[r2SCAN with spin–orbit coupling] C2H8Ag2ClN5O3S2 [P-1]: valence spin splitting = 0.00 meV, valence spin splitting coefficient α = 0.00 eV Å, conduction spin splitting = 0.00 meV, conduction spin splitting coefficient α = 0.00 eV Å